rhombohedral alumina(01-12)/cubic cadmium telluride (110) heterointerface
functional: r2SCAN+rVV10 with HSE06 band edges
valence band discontinuity ΔEv (positive if higher in Al2O3): -3.03 eV
conduction band discontinuity ΔEc (positive if higher in Al2O3): 3.87 eV